Simulation summary

Q: What does HSE06 give for a neutral W-site vacancy (site 1 of 3) in W₃MoS₄Se₄ in Pmm2 (24-atom supercell)?
A: The net spin moment of the cell is 0.000 μB and the largest spin moment on one atom is 0.000 μB.

Task: estimate the rev-vdW-DF2 result for TiNb₃Ru₆Al₂(101̄0) in P3̄m1 (t_film = 11.3 Å).
Answer: work function 4.19 eV

Task: estimate the PBEsol result for Li₂TaNbO₆ in Fm3̄m.
Answer: formation energy -2.58 eV per atom

Q: What does PBE give for CoAg(112̄0) in R3̄m (t_film = 9.5 Å)?
A: The magnetic moment is 0.88 μB per atom.